First-principles data

ωB97M-V//PBE0-D3(BJ) predicts that gaseous [V(nPr)4]2 (remark: spin-contaminated; a ground state's spin is unsure) has a ground-state spin multiplicity of 1.
ωB97M-V//ωB97X-D3(BJ) predicts that gaseous Ir(EtCp)2⁺ (cation of: bis(ethylcyclopentadienyl)iridium) has a ground-state spin multiplicity of 1.
ωB97M-V//ωB97X-D3(BJ) predicts that gaseous TaOCl2⁺ (cation of: dichlorooxotantalum) has a ground-state spin multiplicity of 1.
ωB97M-V//ωB97X-D3(BJ) predicts that gaseous IrCl2Br⁻ (anion of: bromodichloroiridium) (remark: a ground state's spin is unsure) has a ground-state spin multiplicity of 2.
ωB97M-V//ωB97X-D3(BJ) gives gaseous OsO2Cl⁺ (cation of: chlorodioxoosmium) a ground-state spin multiplicity of 1.
ωB97M-V//ωB97X-D3(BJ) gives gaseous NbH3 (name: niobium trihydride) (remark: a structure keeps a stray imaginary mode) a ground-state spin multiplicity of 3.
ωB97M-V//ωB97X-D3(BJ) predicts that gaseous RuCl2(NH2) (name: amidodichlororuthenium) has a ground-state spin multiplicity of 2.
ωB97M-V//ωB97X-D3(BJ) gives gaseous Sb(NH2)2⁻ (anion of: diamidoantimony) a ground-state spin multiplicity of 1.
ωB97M-V//ωB97X-D3(BJ) predicts that gaseous Mo(C4H6)(CO)2⁻ (anion of: (butadiene)dicarbonylmolybdenum) has a ground-state spin multiplicity of 2.
ωB97M-V//ωB97X-D3(BJ) gives gaseous ZrF3⁻ (anion of: zirconium trifluoride) a ground-state spin multiplicity of 1.
ωB97M-V//PBE0-D3(BJ) predicts that gaseous IrCp(CO)(NMe3) has a ground-state spin multiplicity of 1.
ωB97M-V//ωB97X-D3(BJ) gives gaseous YI2⁺ (cation of: yttrium diiodide) a ground-state spin multiplicity of 1.
ωB97M-V//ωB97X-D3(BJ) gives gaseous Mo(NH2NH)Cl4 a ground-state spin multiplicity of 2.
ωB97M-V//ωB97X-D3(BJ) gives gaseous Pt(MeCp)Me2⁻ (anion of: dimethyl(methylcyclopentadienyl)platinum) a ground-state spin multiplicity of 1.
ωB97M-V//ωB97X-D3(BJ) gives gaseous AlI2⁻ (anion of: aluminium diiodide) a ground-state spin multiplicity of 1.
ωB97M-V//ωB97X-D3(BJ) predicts that gaseous CrO2Cl has a ground-state spin multiplicity of 2.
ωB97M-V//ωB97X-D3(BJ) gives gaseous TiCl(NMe2) (name: chloro(dimethylamido)titanium) a ground-state spin multiplicity of 3.
ωB97M-V//ωB97X-D3(BJ) predicts that gaseous Fe(CO)3(OH2)⁺ (cation of: aquatricarbonyliron) (remark: a ground state's spin is unsure) has a ground-state spin multiplicity of 4.
ωB97M-V//ωB97X-D3(BJ) gives gaseous RhCp(NMe3)⁺ (cation of: (cyclopentadienyl)(trimethylamine)rhodium) a ground-state spin multiplicity of 2.
ωB97M-V//PBE0-D3(BJ) gives gaseous FeF2 a ground-state spin multiplicity of 5.
ωB97M-V//ωB97X-D3(BJ) gives gaseous Mo(NH2)3⁻ (anion of: triamidomolybdenum) a ground-state spin multiplicity of 3.
ωB97M-V//ωB97X-D3(BJ) gives gaseous AlCl(NH3) (name: amminechloroaluminium) a ground-state spin multiplicity of 1.
ωB97M-V//ωB97X-D3(BJ) predicts that gaseous HfO(OH)⁺ (cation of: hydroxooxohafnium) has a ground-state spin multiplicity of 1.
ωB97M-V//ωB97X-D3(BJ) predicts that gaseous Ir(C4H6)⁺ (cation of: (butadiene)iridium) has a ground-state spin multiplicity of 1.
ωB97M-V//ωB97X-D3(BJ) gives gaseous IrCp(SMe2)⁺ (cation of: (cyclopentadienyl)(dimethyl sulfide)iridium) a ground-state spin multiplicity of 2.
ωB97M-V//ωB97X-D3(BJ) predicts that gaseous Fe(OH)2⁻ (anion of: dihydroxoiron) has a ground-state spin multiplicity of 4.
ωB97M-V//PBE0-D3(BJ) predicts that gaseous [Rh(CO)4]2 has a ground-state spin multiplicity of 1.
ωB97M-V//ωB97X-D3(BJ) predicts that gaseous ZrS (name: zirconium monosulfide) (remark: a ground state's spin is unsure; spin-contaminated) has a ground-state spin multiplicity of 1.
ωB97M-V//ωB97X-D3(BJ) gives gaseous RuF3(OH)⁺ (cation of: trifluoro(hydroxo)ruthenium) a ground-state spin multiplicity of 2.
ωB97M-V//ωB97X-D3(BJ) gives gaseous Hf(NH3) (name: amminehafnium) a ground-state spin multiplicity of 3.
ωB97M-V//ωB97X-D3(BJ) predicts that gaseous Ti(OiPr)3⁺ (cation of: triisopropoxotitanium) has a ground-state spin multiplicity of 1.
ωB97M-V//ωB97X-D3(BJ) predicts that gaseous TiI2⁻ (anion of: titanium diiodide) (remark: a ground state's spin is unsure) has a ground-state spin multiplicity of 4.